With r2SCAN, we obtain for a Zn atom (bonded to 4 O at 1.89 to 2.06 Å) (the higher in coupling of 2 such) in amorphous InGaZnO4 (a-InGaZnO4) (defect-free, quenched sample 4) (remark: such values missed their lab check; a learned potential made the glass) a ⁶⁷Zn quadrupole coupling C_Q (eQV_zz/h) of -17.7 MHz and a quadrupolar asymmetry of 0.72.